compound, case, functional, remark, transition level above valence band of amorphous InGaZn4O7 (+1/-1) [eV], transition level below conduction band of amorphous InGaZn4O7 (+1/-1) [eV], transition level above valence band of amorphous HfO2 (+1/-1) [eV], transition level below conduction band of amorphous HfO2 (+1/-1) [eV]
Al_Hf point defect close to the interface of amorphous HfO2 on amorphous InGaZn4O7, "1.0 Å into the amorphous HfO2 from interface 1, at a site bonded to 5 O", DFT-HSE06, one site in one model; involves a charge at which the stack's own anions bond to each other; not converged with the cell's size; this method missed its lab check, 1.41, 1.07, 1.14, 4.41